A Zn atom (bonded to 4 O; 3.79 Å from the defect) at an O vacancy holding one H (charge -1; as H on metal; the missing O was bonded to 1 In, 1 Ga and 1 Zn; nearest metals Ga at 1.9 Å, Zn at 1.9 Å, In at 2.2 Å, In at 3.5 Å and Ga at 3.5 Å) in a-InGaZnO (In:Ga:Zn = 2:1:2) was studied in LAK on r2SCAN geometries (remark: such values missed their lab check; a learned potential made the glass; it may ionize in a larger cell; metals trap two of the electrons, and in HSE06 such forms are almost never as stable as charge +1; the sign means little, as η is near 1), where its ⁶⁷Zn C_Q equals 14.3 MHz.

the AB-type thermal ALD cycle for Ir on Ir(111) (A = Ir(C5H5)(CO)2, B = H2O2) (doses: 10 Pa for 2 s then 100 Pa for 10 s, with 5 s purges) was studied in a mean-field microkinetic model on optB88-vdW//rev-vdW-DF2 (worse than guessing on published processes) (remark: this model missed its lab check; the precursor already loosens a ligand as it lands; the model has no sink for the precursor's carbon, so any that stays limits growth; no growth of Ir, with solid C favoured; that may be false, as this functional puts deposition too far uphill), where its net Ir gain per ALD cycle at a substrate temperature of 100 °C equals 0.00 atoms/nm².

Within HSE06 ΔSCF on r2SCAN+rVV10 geometries, a Zr atom (in C12H34N4Zr; bonded to 4 N, and to O of the surface) of reacted Zr(NEtMe)4 (turned into C12H34N4Zr (with H2 from the slab, on O)) on hydroxylated α-cristobalite SiO2(101) (single silanols, 4.9 OH/nm²) (θ = 0.61 nm⁻²) (remark: not checked against measurements; other products may be lower; less sure for a transition metal in a compound) is found to have a core-level Zr 3d5/2 binding-energy shift (relative to Zr bonded to 4 N in gaseous Zr(NEtMe)4) of 1.77 eV.

Within scalar-relativistic r2SCAN, an isolated system of one neutral manganese atom and one neutral iron atom (lowest potential curve found, separated-atom asymptote set to zero) (remark: not checked against measurements) is found to have a two-body interaction energy at 0.5 Å separation of 1089.0 eV, a two-body interaction energy at 0.6 Å separation of 548.0 eV, a two-body interaction energy at 0.7 Å separation of 293.6 eV, a two-body interaction energy at 0.8 Å separation of 166.0 eV, a two-body interaction energy at 0.9 Å separation of 95.35 eV and a two-body interaction energy at 1 Å separation of 54.19 eV.

Within r2SCAN+rVV10//rev-vdW-DF2, the reaction Rh(C2H4)2(acac)* + O* → Rh(CH3C(O)CHC(CH2)O)(C2H4)2* + OH* on Rh(111) (acac: acetylacetonate) (remark: the same calculation in rev-vdW-DF2 missed its lab check; the slab's lower magnetic state isn't used) is found to have a barrier height from the separately adsorbed reactants of 1.10 eV.

the aqueous conversion of [Si(C3H2O4)2(OH)(H2O)]⁻ (octahedral, singlet, ligand bound by 4 carboxyl O) to [Si(C3H2O4)(C3H3O4)(OH)2]⁻ (trigonal bipyramidal, singlet, ligand bound by 3 carboxyl O, protonated at carboxyl O) (balanced by liquid water; ligand, in any protonation state: malonate) was studied in r2SCAN-D4/SMD//B3LYP-D4 with no outer waters (remark: not checked against measurements), where its ΔG⦵ at 25 °C equals -16.5 kJ/mol.

Within HSE06 (relaxed in HSE06), nitrogen substituting for oxygen in amorphous indium gallium zinc oxide (In:Ga:Zn = 10:1:1) (O site, original bond lengths 2.03 Å (Zn) and 2.13, 2.16, 2.37 Å (In)) (remark: a learned potential made the glass; not checked against measurements, and a related check on crystals missed; the RPA puts such levels lower in energy; one site in one model; includes a lasting rearrangement of the glass) is found to have a (+1/-1) level's depth below the conduction band minimum of 0.49 eV.

a 4-layer stack of WS2 in AbA CaC AcA CbC stacking (sites lettered from the bottom, anions in capitals) was studied in DFT-LDA (remark: not checked against measurements; the LDA lacks long-range dispersion), where its interlayer binding energy per unit area per interface equals 12.28 meV/Å^2.

Within ωB97X-D3(BJ), the pre-reaction complex for the gas-phase abstraction reaction TaF5 + SiH3 → TaF4 + SiH3F (calculated as a doublet) is found to have a r(Ta–F) of the scissile bond of 1.88 Å, a Mayer bond order of the Ta–F bond broken in the reaction of 1.01, a distance between the Si and F atoms that become bonded in the reaction of 3.13 Å and a MBO of the Si–F bond that forms in the reaction of 0.00.

Within a collision-limit estimate on ωB97M(2)//PBE0-D3(BJ), the gas-phase reaction GaH2(OtBu) → GaH2 + OtBu (remark: not checked against measurements) is found to have a maximum possible log10 k∞ at 200 °C, k∞ in s⁻¹ of -26.1, a maximum possible log10 k∞ at 300 °C, k∞ in s⁻¹ of -18.3 and a maximum possible log10 k∞ at 400 °C, k∞ in s⁻¹ of -12.9.

gaseous V(SH)4 (name: tetrakis(sulfanyl)vanadium) was studied in B2GP-PLYP-D3(BJ)//ωB97X-D3(BJ) (remark: not checked against measurements; spin-contaminated), where its anion vertical detachment energy equals 2.94 eV.

Within TASK on r2SCAN geometries, 3C-SiC (space group F-43m) with 0.926% of the Si atoms replaced by As (4.5×10²⁰ cm⁻³) (periodic charge-neutral doping, pristine r2SCAN lattice constants, SOC not included) (remark: the same calculation in HSE06 missed its lab check) is found to have an EF − E_VBM of 2.293 eV, an electron optical effective mass of 0.309 m₀ and a plasma energy Ep without background dielectric screening of 1.41 eV.